Computed values

Bi10O12(SeO4)3 in C2 / r2SCAN meta-GGA / average partial charge on bismuth by Bader partitioning 1.99 e / average partial charge on selenium by Bader partitioning 2.95 e / average partial charge on oxygen by Bader partitioning -1.20 e
sodium tetrachloropalladate in P4/ncc / r2SCAN meta-GGA / average partial charge on sodium by Bader partitioning 0.89 e / average partial charge on palladium by Bader partitioning 0.66 e / average partial charge on chlorine by Bader partitioning -0.61 e